Task: estimate the HSE06 hybrid DFT result for CdAl4As2P2S in Pm (+1.5% biaxial strain in the (001) plane).
Answer: calculated smallest valence-to-conduction band gap at the same k-point 2.397 eV, E(ε) − E(0) 4.921 meV per atom and half-trace of the in-plane stress tensor (compression negative) 2.378 GPa

Task: estimate the r2SCAN meta-GGA result for Sr₂Ba₂Se₃Te in Pmmm, #47 (-1% biaxial strain parallel to (001)) (remark: doubtful).
Answer: electron band mass 0.39 m_0

Task: estimate the HSE06 hybrid DFT result for SnZnCu₂Se₂Te₂ in C2, #5 (+2.25% uniaxial strain parallel to [001]).
Answer: calculated smallest valence-to-conduction band gap at the same k-point 0.541 eV

Q: What does DFT (PBEsol) give for CuZn₇ in Fmmm, #69 (-3% biaxial strain parallel to (010)) (remark: doubtful)?
A: The E(ε) − E(0) is 11.19 meV per atom.